Computed values

With DFT (r2SCAN), we obtain for Mg₂Au₃Al in #65 a plasma frequency of 7.77 eV, a v_F,rms of 12.4 ×10⁵ m/s, a ρλ of 10.4 ×10⁻¹⁶ Ω m², a ħω_p,min of 7.13 eV, a maximum Drude plasma frequency of 8.13 eV and a ρ_0λ along the best axis of 9.80 ×10⁻¹⁶ Ω m². Calculations on Mg₂Pd₃In in #164 with DFT (r2SCAN) yield a plasma frequency of 7.22 eV, a v_F,rms of 9.55 ×10⁵ m/s, a ρλ of 9.24 ×10⁻¹⁶ Ω m², a ħω_p,min of 7.11 eV, a maximum Drude plasma frequency of 7.28 eV and a ρ_0λ along the best axis of 9.09 ×10⁻¹⁶ Ω m². Calculations on Sc6Mg5Sn in Cmmm with DFT (r2SCAN) yield a plasma frequency of 2.14 eV, a v_F,rms of 2.34 ×10⁵ m/s, a ρλ of 27.6 ×10⁻¹⁶ Ω m², a ħω_p,min of 1.96 eV, a maximum Drude plasma frequency of 2.37 eV and a ρ_0λ along the best axis of 23.7 ×10⁻¹⁶ Ω m². Calculations on GdPd₂Ge in #62 with DFT (r2SCAN) yield a plasma frequency of 2.37 eV, a v_F,rms of 3.15 ×10⁵ m/s, a ρλ of 30.4 ×10⁻¹⁶ Ω m², a ħω_p,min of 1.81 eV, a maximum Drude plasma frequency of 2.79 eV and a ρ_0λ along the best axis of 22.5 ×10⁻¹⁶ Ω m². Calculations on Co2Rh4GaAl in P4/mmm with DFT (r2SCAN) yield a plasma frequency of 4.16 eV, a v_F,rms of 5.66 ×10⁵ m/s, a ρλ of 24.1 ×10⁻¹⁶ Ω m², a ħω_p,min of 4.04 eV, a maximum Drude plasma frequency of 4.22 eV and a ρ_0λ along the best axis of 23.3 ×10⁻¹⁶ Ω m². With DFT (r2SCAN), we obtain for Y17Al12 in I-43m a plasma frequency of 1.16 eV, a v_F,rms of 1.54 ×10⁵ m/s and a ρλ of 63.4 ×10⁻¹⁶ Ω m². With r²SCAN+rVV10, we obtain for Rb2In2As3 in C2/m a plasma frequency of 0.74 eV, a v_F,rms of 2.90 ×10⁵ m/s, a ρλ of 288 ×10⁻¹⁶ Ω m², a ħω_p,min of 0.25 eV, a maximum Drude plasma frequency of 0.99 eV and a ρ_0λ along the best axis of 159 ×10⁻¹⁶ Ω m². With DFT (r2SCAN), we obtain for Cu₅Al in #65 a plasma frequency of 8.21 eV, a v_F,rms of 10.4 ×10⁵ m/s, a ρλ of 7.78 ×10⁻¹⁶ Ω m², a ħω_p,min of 7.82 eV, a maximum Drude plasma frequency of 8.52 eV and a ρ_0λ along the best axis of 7.17 ×10⁻¹⁶ Ω m². With DFT (r2SCAN), we obtain for Y₂NiSn₄ in #38 a plasma frequency of 3.98 eV, a v_F,rms of 6.33 ×10⁵ m/s, a ρλ of 20.8 ×10⁻¹⁶ Ω m², a ħω_p,min of 2.88 eV, a maximum Drude plasma frequency of 4.60 eV and a ρ_0λ along the best axis of 15.9 ×10⁻¹⁶ Ω m². Calculations on Sn2AsSe4 in Cc with r²SCAN+rVV10 yield a plasma frequency of 1.22 eV, a v_F,rms of 3.65 ×10⁵ m/s, a ρλ of 124 ×10⁻¹⁶ Ω m², a ħω_p,min of 0.90 eV, a maximum Drude plasma frequency of 1.50 eV and a ρ_0λ along the best axis of 87.6 ×10⁻¹⁶ Ω m². Calculations on HfTa₅Mn₆ in #65 with DFT (r2SCAN) yield a plasma frequency of 4.70 eV, a v_F,rms of 6.36 ×10⁵ m/s, a ρλ of 15.2 ×10⁻¹⁶ Ω m², a ħω_p,min of 4.43 eV, a maximum Drude plasma frequency of 4.85 eV and a ρ_0λ along the best axis of 14.6 ×10⁻¹⁶ Ω m². With DFT (r2SCAN), we obtain for La₆Rh₂N in #14 a plasma frequency of 1.60 eV, a v_F,rms of 1.73 ×10⁵ m/s, a ρλ of 36.2 ×10⁻¹⁶ Ω m², a ħω_p,min of 1.40 eV, a maximum Drude plasma frequency of 1.72 eV and a ρ_0λ along the best axis of 31.2 ×10⁻¹⁶ Ω m².